Calculated properties

[HSE06 hybrid DFT] orthorhombic HfNiSi3 (hafnium nickel silicide) (space group Cmmm, #65), (100) surface plane, 7.7 Å thin film: density of electronic states g(E) within roughly 0.2 eV on either side of the Fermi level = 0.258 states/eV per atom